Computed values

Crystal, Symmetry, Method, Remark, Energy of mixing from Ba2GeP2 and Ba2SnP2 in the P21/c structure [meV/atom]
Ba8SnGe3P8, P1, HSE, doubtful: it includes the strain energy of another functional's geometry, 4.049